Computed values

tetragonal BaAu$_3$Sn [I4mm] / r2SCAN meta-GGA / width of the hyperbolic frequency range: 0.00 eV / average interband contribution to Im(ε) in the 800–2500 nm range: 37